Computed values

| crystal | symmetry | system | theory | remark | result |
|---|---|---|---|---|---|
| wurtzite GaN | - | Sc_Ga–V_Ga center, charge -1, spin 1, about Cs symmetry, nucleus: Ga with 4 N at 1.92 to 1.94 Å, 1.93 Å from the atom with the most spin, mean of 2 alike | PBEsol on HSE06 geometries | - | C_Q(⁶⁹Ga) 7.49 MHz; local spin population from Voronoi analysis 0.001 electrons |
| the reaction CoI* → Co* + I* on Co(0001) | - | - | harmonic transition-state theory on RPBE//rev-vdW-DF2 | - | log10 k_fwd (s⁻¹) at 200 °C 11.4; log10 k_fwd (s⁻¹) at 300 °C 11.6; log10 k_fwd (s⁻¹) at 400 °C 11.7; log₁₀(k_−1/s⁻¹), reverse step, per site with θ = 1 for each reacting adsorbate, T = 300 °C 10.5 |
| cubic BN | - | O_N–V_B center, charge q = 0, electron spin 1, symmetry ≈ C_3v | HSE06 | - | N↑ − N↓ summed over all B atoms -0.03 electrons; N↑ − N↓ summed over all N atoms 2.03 electrons; N↑ − N↓ summed over all O atoms 0.00 electrons |
| wurtzite AlN | P63mc | B on Al's site next to Y on Al's site, charge +1, spin 1/2, about Cs symmetry | PBEsol on HSE06 geometries | - | N↑ − N↓ summed over all Al atoms 0.02 electrons; N↑ − N↓ summed over all B atoms 0.00 electrons; N↑ − N↓ summed over all N atoms 0.98 electrons; N↑ − N↓ summed over all Y atoms 0.00 electrons |
| gas-phase reaction W(CH3)4(NH2)2 + NH3 → W(CH3)3(NH2)3 + CH4 | - | - | ωB97X-D3(BJ) | - | Δ_rS(298 K, 1 bar) -12.0 J/(mol K); ZPE correction to ΔH_rxn 1.7 kJ mol⁻¹ |
| amorphous InZnO_x (In/Zn = 1/3) | - | Zn atom (bonded to 4 O; 3.67 Å from the defect) at interstitial H (charge -1; as a hydroxyl; nearest metals Zn at 2.3 Å, Zn at 2.4 Å, Zn at 2.5 Å, Zn at 2.5 Å and Zn at 2.5 Å) | r2SCAN | not checked against measurements; a learned potential made the glass; it may ionize in a larger cell; metals trap two of the electrons, and in HSE06 such forms are almost never as stable as charge +1; without the cell's charged background, about 0.2 eV higher per unit of positive charge; with the core hole its sign may differ | ΔE_B(Zn 1s, initial state) with respect to the pristine-film Zn average 0.29 eV; defect-induced initial-state shift in the Zn 1s binding energy of the same atom 0.08 eV |
| gas-phase reaction [Ag(iPr-amd)]2 → 2 Ag(iPr-amd) | - | iPr-amd: N,N'-diisopropylacetamidinato | a collision-limit estimate on ωB97M(2)//PBE0-D3(BJ) | not checked against measurements | log₁₀ of the upper-bound high-pressure-limit rate coefficient in s⁻¹ at 200 °C -14.1; log₁₀ of the upper-bound high-pressure-limit rate coefficient in s⁻¹ at 300 °C -7.9; log₁₀ of the upper-bound high-pressure-limit rate coefficient in s⁻¹ at 400 °C -3.6 |
| clean (-111) face of HfO2 in the monoclinic phase | - | O atom (in C12H10Co2O6; bonded to C, and to Hf of the surface; O-C 1.25 Å, O-surface Hf 2.14 Å) of reacted dicobalt hexacarbonyl tert-butylacetylene (rearranged), at a coverage of 0.76/nm² | r2SCAN ΔSCF on r2SCAN+rVV10 geometries | its lab check passed, but had no case like this; other products may be lower; less sure, as electrons probably drifted into a level that the hole pulls down | O 1s binding energy (referenced to the vacuum level of the adsorbate-free surface, calibrated to one measured line) 537.15 eV; E_B(O 1s) − E_B(substrate O 1s) 1.67 eV; final-state (screening) contribution to the O 1s binding energy shift from the substrate line 0.31 eV |
| substitutional S replacing the dangling-bond N of the Ga3 back-bonded site near a SiO2–polar GaN interface | - | SiO2/GaN interface 2, nitrogen-polar (000-1) orientation of the GaN, 1.1 Å into the GaN | r2SCAN | one site in one model; one charge is only metastable; the carrier is trapped on other atoms nearby; the same calculation in HSE06 missed its lab check | ε(+1/0) − E_VBM, GaN -0.06 eV |
| ring opening of adsorbed cyclo[CCCHCHCHCH] to CCHCHCHCHC* on Ir(100) | - | - | r2SCAN+rVV10//rev-vdW-DF2 | the same calculation in rev-vdW-DF2 missed its lab check | activation energy from the adsorbed reactant 1.63 eV |
| TiSi2 | Fddd | free-standing 1.24 nm thick (111) film, with a the shortest axis and c the longest, 20 atomic layers, both faces Si-terminated and cut 0.28 Å above the next Si layer, with 4.4 F atoms/nm² adsorbed in an ordered layer on the top face, 300 K, current along [10-1] | r2SCAN | not checked against measurements | ballistic conductance per unit width 5.91 G₀/nm; ballistic Landauer conductance per cross-sectional area G/A 0.369 ×10¹⁵ S/m²; ballistic conductance per area normalized to the bulk value 0.634; CRTA conductivity divided by the bulk value at identical τ 0.314 |
| MoB | I4_1/amd, No. 141 | J ⟂ [1-10] within the (111) surface plane, single crystal, Fuchs-Sondheimer-type diffuse surfaces with p = 0 | r2SCAN + a Boltzmann size-effect model | not checked against measurements; its bulk resistivity comes from a calculation that missed its lab check | square-wire resistivity at 295 K and 5 nm linewidth 46.3 micro-ohm cm; square-wire resistivity at 295 K and 10 nm linewidth 30.8 micro-ohm cm; square-wire resistivity at 295 K and 20 nm linewidth 23.1 micro-ohm cm |
| ZrSi2 | Cmcm | La on Zr's site | r2SCAN | - | QTAIM atomic charge q(La) 1.14 e; magnetic moment on the La atom 0 μ_B; trace of the relaxation volume tensor 17.2 Å³; shortest lanthanum-silicon distance 2.82 Å; shortest lanthanum-zirconium distance 3.66 Å |
| hydroxylated anatase TiO2(001), with 4.7 terminal OH per nm² | - | recoil ejection of O from the surface, O atom 1.62 Å below the topmost atom, with 2 O-Ti bonds to the surface, 10.4 eV recoil along the outward surface normal, 1.28 nm² cell, 0 K, single trajectory | r2SCAN molecular dynamics | - | sphere-integrated magnetic moment on the O after 4.92 fs 0.00 μ_B; sphere-integrated magnetic moment on the O after 10.56 fs 0.00 μ_B; sphere-integrated magnetic moment on the O after 16.55 fs 0.74 μ_B; sphere-integrated magnetic moment on the O after 25.43 fs 0.92 μ_B; sphere-integrated magnetic moment on the O after 37.43 fs 1.23 μ_B; sphere-integrated magnetic moment on the O after 52.43 fs 1.32 μ_B |
| CH3 adsorbed on Mo(110) with a precoverage of 1.7 C6H6 nm⁻² | - | in-plane cell area 1.75 nm² | rev-vdW-DF2 | - | net QTAIM charge on the adsorbate -0.55 e; adsorption-induced work function shift Δφ -0.06 eV; highest harmonic vibrational frequency of the adsorbate 2851 cm-1 |
| amorphous InZnO_x (In/Zn = 1/2) | - | In atom (bonded to 6 O; 3.98 Å from the defect) at an O vacancy holding one H (charge -1; as H on metal; the missing O was bonded to 5 Zn; nearest metals Zn at 1.8 Å, Zn at 1.9 Å, Zn at 2.1 Å, Zn at 2.2 Å and Zn at 2.3 Å) | r2SCAN | such values missed their lab check, which had only other elements; a learned potential made the glass; it may ionize in a larger cell; metals trap two of the electrons, and in HSE06 such forms are almost never as stable as charge +1 | C_Q(¹¹⁵In) 177 MHz; EFG asymmetry parameter η 0.82 |
| hydroxyl-terminated α-Al2O3(0001) (15.3 μ-OH/nm²) | - | band of the antisymmetric C-H stretch of CH3 bonded to C (4 modes per cell) at the reacting site after the step Ru(dmbd)(CO)3 → Ru(dmbd)(CO)2* + CO (dmbd = 2,3-dimethylbutadiene), in-plane cell area of 1.4 nm² | PBEsol | not checked against measurements; the product may have lower forms | integrated IR absorption intensity per cell, polarised along the surface normal 5.2 km/mol |
| amorphous In-Ga-Zn oxide (In:Ga:Zn = 5:1:6) | - | In atom (bonded to 5 O; 3.45 Å from the defect) at interstitial H (charge -1; as a hydroxyl; nearest metals Zn at 2.5 Å, Zn at 2.6 Å, Ga at 2.7 Å, In at 2.7 Å and In at 2.8 Å) | r2SCAN | not checked against measurements; a learned potential made the glass; it may ionize in a larger cell; metals trap two of the electrons, and in HSE06 such forms are almost never as stable as charge +1; includes a lasting rearrangement of the glass; without the cell's charged background, about 0.2 eV higher per unit of positive charge; with the core hole its sign may differ | ΔE_B(In 1s, initial state) with respect to the pristine-film In average 0.08 eV; defect-induced initial-state shift in the In 1s binding energy of the same atom 0.13 eV |
| (111)-oriented CoSi2 with a bare surface ending in the atomic planes Si, Co, Si | - | N atom (bonded to 2 N, and to Co of the surface) of intact adsorbed benzotriazole, at a coverage of 0.91/nm² | RPBE ΔSCF on r2SCAN+rVV10 geometries | not checked against measurements | core-level N 1s binding-energy shift (relative to N bonded to 2 N in gaseous benzotriazole, after adding the adsorbate-free surface's work function) -0.45 eV |
| beta-Si3N4 | P6_3/m, No. 176 | C_Si–Ti_Si center, total magnetization (μB): 0 for q = -2, 1 for q = -3, metastable minimum for q = -2 | HISS | it has rearranged away from the named sites; such values missed their lab check | emission bandwidth at 0 K for electron capture by a center of charge -2 0.60 eV; emission FWHM at 0 K for hole capture in charge state -3 0.57 eV |
| freestanding Hf0.5Zr0.5O2 membrane with (211) faces and 5 cation layers, derived from the antipolar orthorhombic Pbca polymorph | - | indexing cell 10.0 × 5.2 × 5.1 Å, alternate-plane Hf/Zr order, substitution per face: 4 NH for O per 90 Å² | r2SCAN on r2SCAN+rVV10 geometries | not checked against measurements | surface formation energy (mean of both faces, relative to the crystal and free NH3 and H2O at 0 K) 2.1 J/m^2; formation energy relative to bulk monoclinic P21/c and gas-phase NH3 and H2O at 0 K 626.0 meV per cation; energy of the parent bulk crystal relative to the bulk monoclinic (P21/c) phase 40.9 meV per cation; energy of reaction of the bare film with NH3 to release H2O, per O replaced by NH (exothermic if negative) 1.086 eV |
| H transfer to the surface (SiH4* → SiH3* + H*) on the Si-terminated (112) slab of tetragonal MoSi2 with a preadsorbed Br layer of 6.5 atoms nm⁻² | - | in-plane cell area 1.24 nm² | harmonic transition-state theory on r2SCAN+rVV10//rev-vdW-DF2 | the same calculation in rev-vdW-DF2 missed its lab check on clean surfaces' barriers; the surface itself rearranges; the layer has a lower arrangement that the search missed; the layer rearranges into a higher form than its reference, and a lower one may exist | log10 k_fwd (s⁻¹) at 200 °C 6.2; log10 k_fwd (s⁻¹) at 300 °C 7.0; log10 k_fwd (s⁻¹) at 400 °C 7.7 |
| TaN | Fm-3m, No. 225 | freestanding 1.91 nm (111) film, 15-layer slab, Ta-terminated on both sides | PBEsol on rescaled r2SCAN geometries | this method missed its lab check on elements' work functions | electron work function 5.03 eV |
| amorphous GaZnO_x (Ga/Zn = 5/1) | - | O atom (bonded to 3 Ga; 3.04 Å from the defect) at an O vacancy (charge 0; the missing O was bonded to 2 Ga and 1 Zn; nearest metals Ga at 1.6 Å, Ga at 1.6 Å, Zn at 2.3 Å, Ga at 2.9 Å and Ga at 3.2 Å) | r2SCAN | such values missed their lab check; a learned potential made the glass | C_Q(¹⁷O) 5.95 MHz; EFG asymmetry parameter η 0.50 |
| monoclinic ZrO2 | P2_1/c, No. 14 | Ag_Zr, charge -2, spin 1/2, about C1 symmetry, nucleus: O with 2 Zr at 1.99 to 2.08 Å and 1 Ag at 2.07 Å, 2.07 Å from the atom with the most spin | r2SCAN on HSE06 geometries | in a test radical the isotropic part was over 25% off the all-electron value | ¹⁷O isotropic hyperfine coupling constant -62.7 MHz; axial component of the ¹⁷O hyperfine tensor, (A∥ − A_iso)/2 -22.3 MHz |
| cleavage of SiH2I2* into SiH2I* and I* on CsCl-structured RuSi(110) with Ru/Si termination and 5.1 preadsorbed I per nm² | - | in-plane cell area 0.97 nm² | RPBE//rev-vdW-DF2 | the barrier may be too low, as DFT didn't follow the whole path; the reactant is unbound in this method, so this means little | activation energy from the adsorbed reactant 1.11 eV |
| InMe3 adsorbed on α-quartz SiO2(0001) with 9.7 F per nm² | - | molecularly adsorbed at 0.70 per nm² | ωB97M-V//r2SCAN+rVV10 | not checked against measurements | energy of adsorption, negative when adsorption is favorable -0.45 eV |
| zinc-blende Si0.5Ge0.5 | - | Sb_Si–V_Si center, ordered-alloy cell, N↑ − N↓ equivalent to 1 μB with defect charge 0 and 2 μB with defect charge -1 | HISS | the same atoms are lower as another defect; the spin is unsure | generalized coordinate change ΔQ, charge states 0/-1 4.26 amu^½ Å; largest atomic displacement between the 0 and -1 charge states 0.24 Å |
| Si-Si bond cleavage in Si(SiH3)2(OH)-SiH3 (a cluster model of silicon) by OH⁻ in aqueous solution | - | 1 M etchant, 6 more waters treated explicitly, associative channel | ωB97M-V/C-PCM//B3LYP-D4 | this method missed its lab check | free energy of activation ΔG_act (25 °C, max. rise from reactants or any prior minimum) 45.8 kJ mol⁻¹; log₁₀(k_TST/s⁻¹) per bond (25 °C, [etchant] = 1 M) 4.8 |
| gaseous ZnMe(Me-amd) | - | name: (N,N'-dimethylacetamidinato)(methyl)zinc | G0W0@ωB97X-D3(BJ)//ωB97X-D3(BJ) | not checked against measurements | ionization energy of occupied level 20, counted from the highest, degenerate levels grouped 23.7 eV; ionization energy of occupied level 21, counted from the highest, degenerate levels grouped 26.4 eV; ionization energy of occupied level 22, counted from the highest, degenerate levels grouped 28.9 eV |
| dissociation step *Ru(CO)4 → *Ru(CO)3 + *CO on H/Ru(0001) with 9.8 H atoms per nm² already on the surface | - | in-plane cell area 1.02 nm² | harmonic transition-state theory on r2SCAN+rVV10//rev-vdW-DF2 | the same calculation in rev-vdW-DF2 missed its lab check on clean surfaces' barriers; a ligand is bound by another atom than usual; it may split as it lands; may be too fast, as any rise to the separated fragments isn't counted | log10 k_fwd (s⁻¹) at 200 °C 11.2; log10 k_fwd (s⁻¹) at 300 °C 11.6; log10 k_fwd (s⁻¹) at 400 °C 11.9 |
| hydroxylated bixbyite In2O3(111), with 3.4 bridging OH per nm² | - | reaction O-H* + SiCl4 → O-SiCl3* + HCl (first ligand exchange), 1.78 nm² cell | r2SCAN+rVV10 | the saddle covers only a later part of the step; charges from the smooth valence density | Bader atomic charge on the reacting O centre at the saddle point -1.48 e; Bader atomic charge on the reacting H centre at the saddle point 0.48 e; Bader atomic charge on the reacting Si centre at the saddle point 2.98 e; Bader atomic charge on the reacting Cl centre at the saddle point -0.52 e |